First-principles data

| Formula | Space group | Case | Functional | Remark | Result |
|---|---|---|---|---|---|
| monoclinic Al7N8Sc | Cm, No. 8 | interstitial tantalum atom (Ta_i), ordered alloy | G0W0@r2SCAN + r2SCAN relaxation energies | a lower state may be missing; spin-orbit coupling matters here, and is left out; less sure for a partly filled d or f shell; a charge may not be stable; the host's gap may be too narrow; not converged with the cell's size; not checked against measurements | transition level above valence band (-1/-2) 5.49 eV |
| SiO2 model cluster SiF3-OSiH3 at the third transition state of its silicon–oxygen bond cleavage by H3PO4 in aqueous medium | - | 2 further explicit waters, etchant at 1 mol/L, associative path; at this point: H transfer | ωB97M-V/SMD//B3LYP-D4 | - | Si-O Wiberg bond order (bond to the leaving group) 0.47; intrinsic atomic orbital charge on the central Si 1.96 e; intrinsic atomic orbital charge on the leaving O -0.92 e |
| cubic MgO | Fm-3m, No. 225 | nitrogen–nitrogen complex (N_O–N_O), charge +4, C2v symmetry, local vibrational mode: the only one, mainly a stretch of N-N | RPBE at r2SCAN's lattice | its lab check passed, but had no case like this | harmonic wavenumber 2005 cm-1 |
| pristine (111) facet of Ir | - | ordered monolayer of the thiol C12H10S (R-SH → RS* + ½ H2, R = biphenyl-4-yl), molecules packed at 4.49 per nm², 2 to a cell | r2SCAN+rVV10 on rev-vdW-DF2 geometries | this kind of calculation missed its lab check; such changes were mostly too negative | change in work function on coating -2.18 eV |
| reaction Ni(CH2CHCH2)(Cp)* → Ni(CH2CHCH2)* + (Cp)* on Al/Ni-terminated NiAl(110) precovered with 2.1 CH3CH(CH2)CH3 per nm² | - | cell cross-section 0.94 nm^2 | harmonic transition-state theory on RPBE//rev-vdW-DF2 | DFT didn't follow the whole path; may be too fast, as any rise to the separated fragments isn't counted; the reactant is unbound in this method, so this means little | log10 of the forward rate constant in s⁻¹ (200 °C) -1.4; log10 of the forward rate constant in s⁻¹ (300 °C) 1.0; log10 of the forward rate constant in s⁻¹ (400 °C) 2.8 |
| a shorted capacitor of polar (Pca21) Hf0.5Zr0.5O2 (001) between Ti-ended TiN(111) electrodes | - | 8 cation planes thick, ordered alloy, rock-salt TiN strained to fit the film, abrupt single-domain model, polarization counted from cubic fluorite, with 1/2 O removed and 1/2 F added for each outermost cation at its top interface, at the top electrode | PBEsol with a finer k-mesh on r2SCAN+rVV10 geometries | the same calculation in r2SCAN+rVV10 missed its lab check; includes any change in the interface's bonding | change in the electron barrier on polarization switching (pointing away from the electrode minus toward it) 0.12 eV |
| alpha-quartz O2Si | - | lithium–magnesium complex (Li_i–Mg_Si), overall spin moment 1 μB when the defect charge is +2, 2 μB when it is +1, metastable arrangement when it is +1 | HISS | it has rearranged away from the named sites; the same atoms are lower as another defect; this method missed its lab check | transition level above valence band (+2/+1) 1.44 eV; transition level below conduction band (+2/+1) 7.54 eV |
| cubic CTa | Fm-3m, No. 225 | interstitial cadmium diffusion | r2SCAN meta-GGA | - | Bader charge of Cd (in the lowest state) -0.39 e; magnetic moment of Cd (in the lowest state) 0 μB; relaxation volume (in the lowest state) 26.3 Å³; shortest Cd-C distance (in the lowest state) 2.09 Å; shortest Cd-Ta distance (in the lowest state) 2.52 Å |
| the gas-phase dissociation Ru(CO)4(py)⁺ → Ru(CO)4 + pyridine⁺ | - | py: pyridine | ωB97M-V//ωB97X-D3(BJ) | not checked against measurements | dissociation energy at 0 K 3.80 eV |
| O/Ru(0001) at θ = 1/4 ML, hcp hollow sites, (2×2) | - | band of the antisymmetric Ru-O stretch of O bonded to three Ru and Ti (one mode per cell) at the reacting site after the step TiCl4 → TiCl3* + Cl*, supercell cross-section 1.0 nm² | rev-vdW-DF2 | the product may have lower forms | mean length of the stretching bonds 2.169 Å |
| amorphous indium gallium zinc oxide with an atomic ratio of In:Ga:Zn = 3:2:1 | - | In atom (bonded to 6 O; 3.82 Å from the defect) at an O vacancy holding two H (charge 0; as two H on metals; the missing O was bonded to 1 In and 2 Ga; nearest metals Ga at 2.1 Å, In at 2.1 Å, Ga at 2.4 Å, Ga at 3.2 Å and In at 3.7 Å) | r2SCAN meta-GGA | not checked against measurements; a learned potential made the glass; with the core hole its sign may differ | initial-state In 1s binding-energy shift (relative to its element's mean in the defect-free film) 0.00 eV; initial-state In 1s binding-energy shift (relative to the same atom without the defect) 0.09 eV |
| protonolysis reaction Pt(OH)F5(g) + H2O(g) → Pt(OH)2F4(g) + HF(g) | - | - | transition-state theory with Eckart tunneling on PBE0-D3(BJ)//ωB97X-D3(BJ) | the same calculation in ωB97M-V missed its lab check on rates; strong spin-orbit coupling is left out | log10 of the rate constant in cm³ molecule⁻¹ s⁻¹ (100 °C, high-pressure limit) -20.3; log10 of the rate constant in cm³ molecule⁻¹ s⁻¹ (200 °C, high-pressure limit) -18.6; log10 of the rate constant in cm³ molecule⁻¹ s⁻¹ (300 °C, high-pressure limit) -17.5; log10 of the rate constant in cm³ molecule⁻¹ s⁻¹ (400 °C, high-pressure limit) -16.7 |